DFT results

Q: What does SevenNet-l3i5 (machine-learned potential) give for Cr1 N5 Zr4 (I4/m, No. 87) (remark: without LO-TO splitting)?
A: The maximum zone-center phonon frequency (no LO-TO splitting) is 493 cm^-1.